Task: estimate the HSE06 ΔSCF on r²SCAN+rVV10 geometries result for a C atom (in C2H4O; bonded to 3 H and C) of reacted MeCHO (turned into C2H6NO (with NH2 from the slab, on Si)) on β-Si3N4 (0001) with surface densities of 6.0 nm⁻² for NH2 and 6.0 nm⁻² for NH (surface concentration Γ = 0.67 nm⁻²) (remark: not checked against measurements; other products may be lower).
Answer: core-level C 1s binding-energy shift (relative to C bonded to 3 H and C in gaseous MeCHO) -2.41 eV

Q: What does r2SCAN give for an In atom (bonded to 6 O; 3.98 Å from the defect) at an O vacancy (charge 0; the missing O was bonded to 3 In and 1 Ga; nearest metals Ga at 1.5 Å, In at 1.8 Å, In at 2.4 Å, In at 3.3 Å and Ga at 3.3 Å) in amorphous In-Ga oxide (In:Ga = 3:1) (remark: such values missed their lab check, which had only other elements; a learned potential made the glass)?
A: The quadrupole coupling constant C_Q of ¹¹⁵In is -128 MHz and the EFG asymmetry parameter η is 0.72.